Calculated properties

* ordered Mg0.4Hg0.4Zn0.2S (space group R3m), biaxially strained by -2.25% in the (11-20) plane, cell otherwise fixed: r²SCAN softest optical mode frequency at q = 0 (negative if unstable) 11.22 cm-1
* calcite-type magnesium carbonate, under biaxial strain of +0.75% in the (0001) plane: PBEsol softest optical mode frequency at q = 0 (negative if unstable) 212.4 cm-1, directionally averaged lattice thermal conductivity κ_L at room temperature 15.12 W/m-K, lattice thermal conductivity perpendicular to the c axis at room temperature 15.33 W/m-K, c-axis κ_lat at room temperature 14.70 W/m-K, κ_l,avg (300 K, no isotope scattering) 15.48 W/m-K; vs lab value: unstrained MgCO3 (magnesite, R-3c): thermal conductivity = 5.83 W/(m K) (polycrystal, 298 K), thermal conductivity = 5.82 W/(m K) (298 K, natural), thermal conductivity = 5.83 W/(m K)
* C4 Mo1 V4 (space group I4/m): LDA+SOC density of states within about 0.2 eV of the Fermi energy 0.514 states/eV per atom
* Co1 Rh1 Ta1 Zn1 (space group I-4m2), at p = 20 GPa: MACE-MPA-0 (machine-learned potential) (remark: without LO-TO splitting) highest Γ-point phonon frequency 264 cm-1
* Sc2SbTe (space group R-3m): SOGGA softest optical mode frequency at q = 0 (negative if unstable) 122.8 cm-1
* Ca1 Ga1 Ir1 Zn1 (space group R3m): PBEsol softest optical mode frequency at q = 0 (negative if unstable) 97.62 cm-1, basal-plane ρ_e-ph at room temperature 22.16 μΩ·cm, phonon-limited electrical resistivity ρ_c at room temperature 129.1 μΩ·cm, electron-phonon coupling constant λ 0.596, electron mean free path (EMFP) at room temperature 4.834 nm
* Co4 Hf3 Zn1 (space group R-3m): rev-vdW-DF2 net spin moment 0.2 Bohr magnetons per atom
* silicon tetrafluoride (space group I-43m): r2SCAN+D3(BJ) calculated band gap 8.8 eV
* Ca2 N4 Se1 Sr6 (space group R3m), biaxially strained by +1.6% in the (0001) plane, cell otherwise fixed: r2SCANh calculated E_g^dir 0.932 eV
* Cu2 Ge1 Mg1 Se4 (space group I-42m), uniaxially strained by +3% along [001], zero transverse strain: PET-OMat-S (machine-learned potential) (remark: without LO-TO splitting) highest Γ-point phonon frequency 276 cm-1
* Fe3Co4Ge2 (space group P-3m1): PBEsol lattice constant a 3.972 Å, c-axis length 7.376 Å, ρ_calc 9.038 g/cm³, ⟨d_NN⟩ 2.425 Å
* H2 S3 Se1 Y2 (space group Pm), [010] axis strained uniaxially by -1.5%: rVV10 softest optical mode frequency at q = 0 (negative if unstable) 60.80 cm-1
* Co2 Cu5 Ni1 (space group I4/mmm): r²SCAN formation energy from the elements 0.1 eV atom⁻¹
* lanthanum yttrium oxide (space group C2/m): HISS (remark: doubtful: the cell and its end members may not have kept one structure) ΔH_mix relative to La2O3 (P-3m1) and Y2O3 (P-3m1) 30.47 meV per atom
* K2AuLiS2 (space group C2/m): HSE06 calculated band gap 3.0 eV
* F6 Li1 Rb1 Zn1 (space group P312), fixed RbLiHgF6 cell: HSE06 (remark: without LO-TO splitting) highest Γ-point phonon frequency 447 cm-1
* Au2 Be1 Si1 Te4 (space group I-4): LAK average volume per atom 29 A^3/atom
* Ag2 Ge1 Li1 (space group Fm-3m): PBEsol ρ(300 K) 11 μΩ·cm
* Cd1 S2 Se1 Zn2 (space group C222), biaxially strained by +1.5% in the (001) plane, cell otherwise fixed: Stillinger-Weber (force field) (remark: doubtful: it relaxed to a cell whose proportions differ from the given one's by over 8%) softest optical mode frequency at q = 0 (negative if unstable) 59.63 cm-1
* 1T-niobium disulfide (space group P-3m1): rVV10 density of states within about 0.4 eV of the Fermi energy 0.559 states/eV per atom, highest Γ-point phonon frequency of the simulation cell 376.7 cm-1
* B1 Mo2 Sn1 (space group P6_3/mmc): SG4 average volume per atom 15 A^3/atom
* CuInTe2 (space group R3m): PBEsol+D3(BJ) formation energy from the elements -0.1 eV atom⁻¹; vs lab value: CuInTe2 (I-42d): formation enthalpy = -0.2775 eV/atom
* Ca2 Ge2 Ni1 Ru1 (space group P-4m2): HISS incompressibility 68 GPa
* ordered CdS0.5Se0.5 (space group P-4m2), biaxially strained by +4.5% in the (110) plane, cell otherwise fixed: B3LYP calculated band gap 1.6 eV
* L12 NiPt3 (space group Pm-3m): r2SCAN+SOC (remark: doubtful) net spin moment 0.4 Bohr magnetons per atom
* La1 Se1 Sn1 Y1 (space group R3m): PBEsol density of states within about 0.2 eV of the Fermi energy 0.446 states/eV per atom, average Fermi velocity 3.626 10⁵ m/s, Voigt–Reuss–Hill shear modulus 24.02 GPa, Hill-averaged Young's modulus 63.85 GPa, c11 84.55 GPa, c12 45.60 GPa
* I1 O6 Sc1 Sn1 (space group P312): HISS (remark: without LO-TO splitting) highest Γ-point phonon frequency 747 cm-1
* HfZr3P2 (space group I4mm): sX-LDA calculated band gap 0.0 eV
* Mo1 Ta1 (space group Cmmm): r²SCAN average volume per atom 17 A^3/atom
* B1 P1 Pt4 (space group P4/mmm): PBEsol (remark: without LO-TO splitting) highest Γ-point phonon frequency 422 cm-1
* Ba1 Mg1 O1 Pb2 (space group P4/mmm): HSE06 formation energy from the elements -0.6 eV atom⁻¹
* Na2 Se5 (space group C2/m): r²SCAN ρ_calc 4.122 g/cm³, ⟨d_NN⟩ 2.604 Å, lattice constant a 9.338 Å, lattice parameter b 7.960 Å, c-axis length 5.178 Å, β (conventional cell) 112.7 degrees